First-principles data

In6GaSb2As5 (space group R3m) by BEEF-vdW (remark: doubtful: it includes the strain energy of another functional's geometry) => ΔH<sub>f</sub> -0.2 eV atom⁻¹
orthorhombic CdHg<sub>4</sub>Se<sub>2</sub>Te<sub>3</sub> (space group Imm2) by r2SCAN+SOC (remark: doubtful: it includes the strain energy of another functional's geometry) => ΔH<sub>f</sub> -0.3 eV atom⁻¹
rhombohedral ordered Sn<sub>0.4</sub>Ge<sub>0.6</sub> (space group R3m) by hybrid DFT (HSE06) => ΔH<sub>f</sub> 0.0 eV atom⁻¹
tetragonal GePb<sub>4</sub>C<sub>4</sub>Sn (space group I-4) by DFT (r2SCAN) => ΔH<sub>f</sub> 1.1 eV atom⁻¹
trigonal B<sub>6</sub>PAs<sub>3</sub>Sb<sub>2</sub> (space group P3m1) by GAM => ΔH<sub>f</sub> 0.3 eV atom⁻¹
WP2 (space group C2/m) by DFT (LDA) (remark: doubtful: it includes the strain energy of another functional's geometry) => ΔH<sub>f</sub> -0.5 eV atom⁻¹
cubic HfPb<sub>6</sub>O<sub>8</sub> (space group Fm-3m) by SevenNet-0 (machine-learned potential) => ΔH<sub>f</sub> -1.5 eV atom⁻¹
wurtzite ZnTe (space group P63mc) by PET-OMAD-S (machine-learned potential) => ΔH<sub>f</sub> -0.4 eV atom⁻¹ [measured: ZnTe (zincblende, F-43m): formation enthalpy -119.2 kJ/mol (298 K)]